DFT results

Crystal & Space group & Theory & Atomic volume [Å^3/atom] \\
\hline
BiSbNi$_2$ & #187 & GGA-PBEsol & 17.9 \\
PtNiGe2 & P21/m & SevenNet-0 (machine-learned potential) & 15.2 \\
Li$_2$TaNbO$_6$ & #146 & GGA-PBEsol & 10.6 \\
SnGeSi$_2$O$_8$ & #1 & MACE-MPA-0 (machine-learned potential) & 17.7 \\